Computed values

PW91 run on Co2Ir2C [P4/mmm, tetragonal] (remark: doubtful: it includes the strain energy of another functional's geometry) finished: ΔH_mix relative to Co4C (Pm-3m) and Ir4C (Pm-3m) = -44.96 meV/atom